{"compound": "asymmetric 33.6° grain boundary (-2 -13 5)/(-3 -3 2) (Σ33) in bcc Mo", "method": "LAK + Landauer transport", "remark": "the same calculation in r2SCAN missed its lab check", "resistance–area product (RA) [fΩ m²]": 0.886, "mean probability of electron backscattering into the (-2 -13 5) grain for incidence from that grain [%]": 51.2, "mean probability of electron backscattering into the (-3 -3 2) grain for incidence from that grain [%]": 50.7, "G/A (Landauer) [×10¹⁵ S/m²]": 0.5750}
{"compound": "Σ9 (552)/(-1-12)[1-10] asymmetric tilt grain boundary in bcc W", "method": "r²SCAN + Landauer transport", "remark": "this method missed its lab check; may not be converged", "resistance–area product (RA) [fΩ m²]": 1.67, "mean probability of electron backscattering into the (552) grain for incidence from that grain [%]": 57.9, "mean probability of electron backscattering into the (-1-12) grain for incidence from that grain [%]": 58.3, "G/A (Landauer) [×10¹⁵ S/m²]": 0.3486}
{"compound": "Σ3 [1-10] (7 7 -11)/(-5 -5 13) asymmetric tilt boundary in fcc iridium", "method": "LAK + Landauer transport", "remark": "the same calculation in r2SCAN missed its lab check", "resistance–area product (RA) [fΩ m²]": 0.664, "mean probability of electron backscattering into the (7 7 -11) grain for incidence from that grain [%]": 55.6, "mean probability of electron backscattering into the (-5 -5 13) grain for incidence from that grain [%]": 57.3, "G/A (Landauer) [×10¹⁵ S/m²]": 0.8497}